DFT results

compound & case & theory & remark & bond dissociation energy (BDE) at 0 K [eV] \\
\hline
gas-phase dissociation InH3(NCMe) → InH2(NCMe) + H & NCMe: acetonitrile & PBE0-D3(BJ)//ωB97X-D3(BJ) & not checked against measurements & 3.00 \\
gas-phase dissociation SbMe → Sb + CH3 & - & CCSD(T)//ωB97X-D3(BJ) & not checked against measurements & 1.97 \\
Ir + PH₃ dissociation channel of the isolated Ir(PH₃) molecule & - & CCSD(T)//ωB97X-D3(BJ) & not checked against measurements; includes a large, rough spin-orbit shift & 2.18 \\
gas-phase dissociation WMe5 → WMe4 + CH3 & - & B2GP-PLYP-D3(BJ)//ωB97X-D3(BJ) & not checked against measurements & 1.77 \\
Ru + PH₃ dissociation channel of the isolated Ru(PH₃) molecule & - & ωB97M-V//ωB97X-D3(BJ) & not checked against measurements; a species has a lower, rearranged form; an atom's spin-orbit lowering may be too small & 1.26 \\
splitting of a free NBr₂ molecule into neutral NBr and Br fragments & - & CCSD(T)//ωB97X-D3(BJ) & not checked against measurements & 1.52 \\
splitting of a free CHBrI molecule into neutral CHBr and I fragments & - & r2SCAN-D4//ωB97X-D3(BJ) & not checked against measurements; a ground state's spin is unsure & 2.53 \\
the gas-phase dissociation Y(iPr-fmd) → Y + iPr-fmd & iPr-fmd: N,N'-diisopropylformamidinato & ωB97M-V//ωB97X-D3(BJ) & not checked against measurements; an atom's spin-orbit lowering may be too small & 4.58 \\